formula & space group & case & functional & energy relative to the unstrained cell [meV/atom] & mean in-plane stress, positive in tension [GPa] \\
\hline
ScGaAl2O6 & R3 & +4.5% biaxial strain in the (0001) plane & PBEsol & 50.67 & 17.74 \\